{"formula": "rhombohedral Al1 Ga1 O3", "sg": "R3m", "case": "ε_biax = -0.8% in the (11-20) plane", "xc": "GGA-PBEsol", "strain normal to the (11-20) plane [%]": 0.723}
{"formula": "HfWN", "sg": "P31m", "case": "+0.8% biaxial strain in the (11-20) plane", "xc": "r²SCAN", "strain normal to the (11-20) plane [%]": -0.588}
{"formula": "hexagonal Al1 Ga1 In2 O6", "sg": "P-6m2", "case": "ε_biax = -1.5% in the (11-20) plane", "xc": "GGA-PBE", "strain normal to the (11-20) plane [%]": 1.552}
{"formula": "InGaN2", "sg": "P3m1", "case": "-3% biaxial strain in the (11-20) plane", "xc": "GGA-PBE", "strain normal to the (11-20) plane [%]": 2.620}
{"formula": "rhombohedral In2 S3", "sg": "R-3c", "case": "ε_biax = -1.5% in the (11-20) plane", "xc": "GGA-PBEsol", "strain normal to the (11-20) plane [%]": 1.524}
{"formula": "trigonal As2 Ga1 In1", "sg": "P3m1", "case": "ε_biax = +0.75% in the (11-20) plane", "xc": "GGA-PBEsol", "strain normal to the (11-20) plane [%]": -0.543}
{"formula": "MnBi", "sg": "P63/mmc", "case": "-1.5% biaxial strain in the (11-20) plane", "xc": "LDA", "strain normal to the (11-20) plane [%]": 1.254}
{"formula": "trigonal Cd2 Mg1 S2 Se1", "sg": "P3m1", "case": "ε_biax = -2.4% in the (11-20) plane", "xc": "GGA-PBEsol", "strain normal to the (11-20) plane [%]": 2.530}
{"formula": "rhombohedral Al4 As5 Ga1", "sg": "R3m", "case": "ε_biax = +0.5% in the (11-20) plane", "xc": "GGA-PBEsol", "strain normal to the (11-20) plane [%]": -0.300}
{"formula": "hexagonal Co5 Pd1", "sg": "P-6m2", "case": "ε_biax = -2.4% in the (11-20) plane", "xc": "GGA-PBE", "strain normal to the (11-20) plane [%]": 2.408}
{"formula": "trigonal Cd1 Mg1 O4 Zn2", "sg": "P3m1", "case": "ε_biax = +1% in the (11-20) plane", "xc": "GGA-PBEsol", "strain normal to the (11-20) plane [%]": -1.154}
{"formula": "trigonal Hg1 Te4 Zn3", "sg": "P3m1", "case": "ε_biax = -1.5% in the (11-20) plane", "xc": "r²SCAN", "strain normal to the (11-20) plane [%]": 1.337}